DFT results

formula & space group & case & functional & remark & result \\
\hline
CdKNaS4Sn & #82 & - & SCAN & - & CBM effective mass 0.31 m₀ \\
Pt2Si & #139 & +2.4% biaxial strain parallel to (100) & r2SCAN meta-GGA & - & lowest optical phonon frequency at Γ (imaginary shown as negative) 121.7 cm^-1 \\
AlAsB3P3 & #6 & - & DFT (PBEsol) & - & enthalpy of formation -0.15 eV atom⁻¹ \\
CdMg3S3Te & #160 & - & DFT (PBEsol) & without LO-TO splitting & highest phonon wavenumber at q = 0 (without LO–TO splitting) 319 cm^-1 \\